{"formula": "SiH3Cl adsorbed on the Ir(111)(2×2)-O surface with O in fcc hollows at 1/4 ML", "case": "coverage 0.98 per nm², intact", "xc": "rev-vdW-DF2", "remark": "at best metastable, as a reacted form is lower in r2SCAN+rVV10", "shortest bond from adsorbate Cl to surface Ir [Å]": 2.58}
{"formula": "AlCl3 on clean IrO2(110)", "case": "coverage 0.83 per nm², intact", "xc": "rev-vdW-DF2", "remark": "partly dissociated, with a bond stretched by over 18%; the thin slab distorts", "shortest bond from adsorbate Cl to surface Ir [Å]": 2.32}